When a neutral S vacancy defect (site 1 of 2) in HfS2 (space group P6_3mc, No. 186) (24-atom cell) is calculated with PBE+D3(BJ), the mean radial displacement of the defect's first coordination shell (positive outward) is 0.061 Å and the largest atomic shift in the host crystal is 0.061 Å.

When SnGeSi8C10 (space group P1, No. 1) is calculated with PBE, the density is 3.988 g cm⁻³, the ⟨dNN⟩ is 1.906 Å, the a-axis lattice constant is 5.474 Å, the unit cell dimension b is 6.319 Å, the unit cell dimension c is 7.069 Å and the average bond length from Sn to its 4 closest atoms is 2.125 Å.

When MnFePt(11-20) (space group P3m1, No. 156) (5.1 Å film) is calculated with LDA (remark: doubtful), the WF is 5.18 eV.

When Cd2Hg3Se2Te3(010) (space group Cm, No. 8) (6.9 Å film) is calculated with PBE+D4, the E_vac − E_CBM is 3.95 eV.

We ran HSE06@PBE on the (11-20) surface of RbLaO2 (space group R-3m) (5.6 Å film) and found that its calculated min. direct gap is 2.685 eV.

When GeSnSi2O8 (space group Immm, No. 71) is calculated with PBE, the average high-frequency dielectric constant is 4.063 and the mean long-wavelength refractive index is 2.016.

When GaAl4Sb5 (space group Imm2) is calculated with PBEsol, the ΔHf is -0.11 eV atom⁻¹.

We ran PBE on the (010) surface of Ga3Sb2P (space group Imm2) (6.2 Å film) and found that its calculated electronic band gap is 0.16 eV.

When t-HfO2 is calculated with PBEsol, the a-axis lattice constant is 3.552 Å and the unit cell dimension c is 5.131 Å.

When a neutral Sb-on-Te antisite defect (site 5 of 7) in GeBi2Sb2Te7 (space group P3m1, No. 156) (36-atom cell, from the pure elements) is calculated with rVV10, the E_form is 1.02 eV.

When a neutral S vacancy defect (site 1 of 2) in Zn3S2Se (space group Cm, No. 8) (under +1.2% of biaxial strain in the (11-20) plane ({110} on the underlying cubic axes), 24-atom cell, from the pure elements) is calculated with PET-OMAD-S+D3(BJ) (machine-learned potential), the E_form is 4.12 eV.

We ran PBE on In2CS(11-20) (space group R3m, No. 160) (7.7 Å film) and found that its ionization energy is 4.92 eV.

When WZ AlAs(11-20) (12.0 Å film) is calculated with PBE (remark: doubtful: it includes the strain energy of another functional's geometry), the specific surface energy is 0.64 J/m^2.

When a substitutional Cd impurity at the Ga site in In2GaSbAs2 (space group P3m1, No. 156) (1 in 4) is calculated with PBE+D3(BJ) (remark: doubtful: it includes the strain energy of another functional's geometry), the ΔE_sub is 0.86 eV.

When a substitutional Br impurity at the S site in HfReS2Se2 (space group P-6m2, No. 187) (1 in 8) is calculated with PBE+D3(BJ), the ΔE_sub is 1.19 eV.

We ran PBEsol on Sr4BiSb (space group I4mm, No. 107) and found that its a-axis lattice constant is 4.993 Å, its unit cell dimension c is 17.79 Å, its density is 5.102 g cm⁻³, its ⟨dNN⟩ is 3.367 Å and its shortest interatomic distance is 3.324 Å.

When a neutral Ge vacancy defect (site 2 of 2) in Si4Ge3C (space group P-42m, No. 111) (under -3% of biaxial strain in the (001) plane, 32-atom cell, from the pure elements) is calculated with r²SCAN, the E_form is 1.63 eV.

When a neutral S vacancy defect (site 2 of 3) in a sheet of ordered As2S1.5Se1.5 (30-atom cell) is calculated with PBE, the thickness between the outermost atoms is 6.072 Å, the mean radial displacement of the defect's first coordination shell (positive outward) is -0.086 Å and the largest atomic shift in the host crystal is 0.442 Å.

We ran r²SCAN+D4 on a free-standing 2D crystal of In4TeSeS2 (space group Pm, No. 6) (1 layer) (remark: doubtful) and found that its ionization energy is 5.86 eV.

We ran PBEsol on Fe2InSb (space group P2_1, No. 4) and found that its shortest interatomic distance is 2.519 Å.

We ran PET-OMAD-S (machine-learned potential) on Li2ScAg2(110) (space group C2/m, No. 12) (6.9 Å film) and found that its specific surface energy is 1.02 J/m^2.

We ran LDA on Fe2PtNi(110) (space group Pmmm, No. 47) (4.2 Å film) (remark: doubtful: it includes the strain energy of another functional's geometry) and found that its specific surface energy is 2.73 J/m^2.

When ZrTiNbN3 (space group Imm2) is calculated with PBEsol, the ΔHf is -1.69 eV atom⁻¹.

When O'3-NaNiO2(100) (space group C2/m, No. 12) (7.5 Å film) is calculated with PBEsol (remark: doubtful: the cells may differ in a second way, such as a distortion that only some of them made, so their differences needn't come from the stated change), the largest local spin magnetic moment μ_spin is 0.639 μB.